Simulation summary

Calculations on V_O–F complex near the a-HfO2/a-InGa3Zn2O8 interface (6.3 Å from interface 1 on the amorphous InGa3Zn2O8 side) with HSE06 (remark: one site in one model; a nearby site is lower; a lower state of another sort isn't counted; a lower structure may be missing; includes a wider rearrangement of the stack; not checked against measurements) yield an E_b(F) referenced to F interstitial 5.4 Å inside a-InGa3Zn2O8, bound > 0, E_F = E_V of a-InGa3Zn2O8 of -0.12 eV and an E_b(F) referenced to F interstitial 5.4 Å inside a-InGa3Zn2O8, bound > 0, E_F = midgap of a-InGa3Zn2O8 of 2.74 eV.